Calculated properties

compound & space group & case & theory & remark & result \\
\hline
t-Hf$_{0.25}$Zr$_{0.75}$O$_{2}$ (space group P42/nmc) with uncompensated vacancies on 3.12% of the O sublattice & - & zero external stress, random alloy modelled by one Zr$_{24}$Hf$_{8}$O$_{62}$ SQS & r2SCAN+rVV10 & - & mean Born effective charge of Hf 5.45 e; mean Born effective charge of Zr 5.26 e; mean Born effective charge of O -2.74 e \\
Ru(0001) (clean surface) & - & reaction Ru(chd)(CO)3 → C9H7O3Ru* + H* (by C-H scission; Ru(chd)(CO)3 = tricarbonyl(1,3-cyclohexadiene)ruthenium) at a full inhibitor layer of butanethiol (bound by BuSH → C4H9S* + ½ H2; 5.7 per nm²), less one molecule per cell,, 1.57 nm² periodic slab model & rev-vdW-DF2//r2SCAN+rVV10 & not checked against measurements; an unconfirmed saddle & transition-state energy (relative to the separated reactants) 1.07 eV; activation barrier (from the adsorbed state) 1.46 eV; shift of the transition-state energy by the inhibitor (inhibited less uninhibited surface, each at its best site) 3.47 eV \\
the aqueous cleavage of the Ge-H bond of Ge(SiH3)2F-H (a cluster model of SiGe) by water & - & 3 further explicit waters, in pure water, associative path & B3LYP-D4/C-PCM & this method missed its lab check; ωB97M-V's barriers for Ge and SiGe are far above those from measured etch rates & Gibbs energy rise at 25 °C (between the two points that set ωB97M-V's barrier) 133.9 kJ/mol \\
bare Mo(110) slab & - & Hf atom (in C10H9ClHf; bonded to 10 C and Cl, and to 3 Mo of the surface) of reacted HfCp2Cl2 (split into C10H9ClHf (on Mo), H (on Mo) and Cl (on Mo)), coverage = 0.89/nm2 & RPBE ΔSCF on r2SCAN+rVV10 geometries & not checked against measurements; other products may be lower; less sure for a transition metal in a compound & core-level Hf 4f7/2 binding-energy shift (relative to Hf bonded to 2 Cl and 10 C in gaseous HfCp2Cl2, after adding the adsorbate-free surface's work function) -2.09 eV \\
monoclinic hafnia & - & point defect Co$_\text{i}$, charge +1, spin 1, about Ci symmetry, nucleus: O with 4 Hf at 2.17 to 2.27 Å, 2.61 Å from the atom with the most spin, mean of 2 alike & r2SCAN on HSE06 geometries & - & quadrupole coupling eQVzz/h of ¹⁷O 1.15 MHz; net spin on the atom (in its Voronoi cell) 0.021 electrons \\
aqueous oxidation of the Si-H bond of Si(SiH3)(PH2)(OH)-H (a cluster model of silicon with phosphorus) by H2O2 & - & stepwise oxidation mechanism, 3 additional explicit waters, etchant concentration 1 mol/L & LC-ωPBE-D3(BJ)/SMD//B3LYP-D4 & this method missed its lab check & Gibbs energy of the reactant complex relative to the separated reactants (25 °C) 21.4 kJ/mol; Gibbs energy of the intermediate relative to the separated reactants (adduct, 25 °C) 80.5 kJ/mol; Gibbs energy of the second transition state relative to the separated reactants (H-O forms, Si-H breaks, O-O breaks and H transfer, 25 °C) 136.2 kJ/mol; Gibbs energy of the product complex relative to the separated reactants (25 °C) -425.9 kJ/mol \\
gaseous Zn(CH2Ph)Cl & - & name: (benzyl)chlorozinc & ωB97X-D3(BJ) & - & Hirshfeld charge on the Zn atom 0.51 e; Hirshfeld charge on the benzyl ligand -0.19 e; Hirshfeld charge on the Cl atom -0.32 e \\
gas-phase reaction AlBr3(C2H4) → AlBr3 + C2H4 & - & - & a collision-limit estimate on CCSD(T)//PBE0-D3(BJ) & not checked against measurements & log10 of an upper bound on the high-pressure rate constant in s⁻¹ (200 °C) 11.9; log10 of an upper bound on the high-pressure rate constant in s⁻¹ (300 °C) 12.8 \\
gas-phase reaction WOCl4(SMe2) → WOCl4 + Me2S & - & - & a collision-limit estimate on PBE0-D3(BJ) & not checked against measurements & log10 of an upper bound on the high-pressure rate constant in s⁻¹ (200 °C) 10.3; log10 of an upper bound on the high-pressure rate constant in s⁻¹ (300 °C) 11.7; log10 of an upper bound on the high-pressure rate constant in s⁻¹ (400 °C) 12.6 \\
titanium trialuminide & I4/mmm, No. 139 & freestanding nanowire (growth direction [100], diameter 0.46 nm), D022 structure, 4 atoms per repeat, as Al3Ti & PBEsol on rescaled r2SCAN geometries & functionals differ widely on its moments & largest atomic magnetic moment 0.36 μB; lowest atomic magnetic moment (negative if opposed to the largest) 0.00 μB; net sum of the atomic magnetic moments (per 4-atom cell) 0.40 μB \\
amorphous phase of In-Ga-Zn-O with 1:1:2 cation stoichiometry & - & In atom (bonded to 6 O at 2.02 to 2.64 Å), undefected host, quenched structure no. 5 & HSE06 on r2SCAN geometries & such values missed their lab check, which had only other elements; a learned potential made the glass & quadrupole coupling C_Q of ¹¹⁵In -306 MHz \\
the aqueous cleavage of the Si-Si bond of SiH2(OH)-SiH3 (a cluster model of silicon) by HF2⁻ & - & 3 further explicit waters, etchant at 1 mol/L, associative path & ωB97M-V/SMD//B3LYP-D4 & this method missed its lab check; the change with temperature is unreliable & Gibbs energy barrier at 80 °C (largest rise from the reactants or any minimum reached first) 69.8 kJ/mol; log10 of the Eyring rate per bond in s⁻¹ (80 °C, 1 mol/L of etchant) 2.5 \\